Computed values

Q: What does DFT (r2SCAN) give for Ti5Ir in P4/mmm?
A: The mass density is 7.299 g/cm^3, the average nearest-neighbor distance is 2.752 Å, the unit-cell edge length a is 3.039 Å, the c is 10.63 Å and the avg. NN distance at the Ir site (12 neighbors) is 2.797 Å.

Task: estimate the DFT (r2SCAN) result for Ba6PtAg intermetallic in Amm2, orthorhombic.
Answer: mass density 4.891 g/cm^3, average nearest-neighbor distance 3.303 Å, unit-cell edge length a 11.46 Å, cell length b 4.435 Å, c 15.06 Å and mean first-shell distance ⟨R⟩ for the Ba site 3.418 Å